palladium gallium phosphide (Pd₇GaP₂) (I4/mmm, No. 139)
functional: DFT-r2SCAN
interband ε2 (0.5 eV): 34
interband ε2 (0.75 eV): 22
interband ε2 (1 eV): 25
interband ε2 (1.25 eV): 43
interband ε2 (1.5 eV): 35
interband ε2 (2 eV): 22

intermetallic Na₂LiAu₃ (P6₃/mmc, No. 194)
functional: DFT-r2SCAN
mean Bader charge (Na): 0.80 e
mean Bader charge (Li): 0.86 e
mean Bader charge (Au): -0.82 e

lanthanum platinum oxide (La₅Pt₂O₁₂) (C2/m, No. 12)
functional: DFT-r2SCAN
states at the Fermi level per eV per atom of its element (La 5d): 0.039
states at the Fermi level per eV per atom of its element (La 4f): 0.012
states at the Fermi level per eV per atom of its element (Pt 5d): 1.07
states at the Fermi level per eV per atom of its element (O 2p): 0.27

intermetallic Cu₈Zn₃ (C2/m, No. 12)
functional: DFT-r2SCAN
energy of formation: -0.07 eV/atom

Sc2ZrAs (Cmcm)
functional: DFT-r2SCAN
mean Bader charge (Sc): 1.23 e
mean Bader charge (Zr): -0.38 e
mean Bader charge (As): -2.08 e

potassium iron osmium oxide (K₃FeOs₂O₉) (P3̄m1, No. 164)
functional: r²SCAN+U
calculated band gap with spin-orbit coupling: 0.00 eV

Ti₄SbAs₂P (P3̄m1, No. 164)
functional: DFT-r2SCAN
plasma frequency: 2.32 eV
rms Fermi velocity: 2.49 ×10⁵ m/s
resistivity times mean free path: 25.2 ×10⁻¹⁶ Ω m²
lowest plasma frequency: 1.19 eV
highest plasma frequency: 2.71 eV
resistivity times mean free path along best axis: 19.1 ×10⁻¹⁶ Ω m²

intermetallic CaAuBi (P6₃mc, No. 186)
functional: r²SCAN+rVV10
interband ε2 (0.5 eV): 11
interband ε2 (0.75 eV): 12
interband ε2 (1 eV): 12
interband ε2 (1.25 eV): 13
interband ε2 (1.5 eV): 14
interband ε2 (2 eV): 22

magnesium niobium boride (MgNbB₄) (P6/mmm, No. 191)
functional: DFT-r2SCAN
states at the Fermi level per eV per atom of its element (Nb 4d): 0.91
states at the Fermi level per eV per atom of its element (B 2p): 0.19

Na2HgCdF8 (P-1)
functional: DFT-r2SCAN
site moments (Hg): 0.26 μB
site moments (Cd): -0.16 μB

Pu₄AsBr₅ (C2/m, No. 12)
functional: DFT-HSE06
calculated band gap: 0.00 eV

LaSF (Pnma)
functional: DFT-r2SCAN
nearest neighbours (La–F): 2.44 Å
nearest neighbours (La–S): 2.87 Å